gaseous SnCl(OMe), name: chloro(methoxo)tin
functional: ωB97M-V//ωB97X-D3(BJ)
Sn 5s character of the orbital vacated on vertical ionization: 26 %
O 2p character of the orbital vacated on vertical ionization: 25 %
Sn 5p character of the orbital vacated on vertical ionization: 22 %
Cl 3p character of the orbital vacated on vertical ionization: 16 %
H 1s character of the orbital vacated on vertical ionization: 5 %
r_rms of the orbital vacated on vertical ionisation: 2.0 Å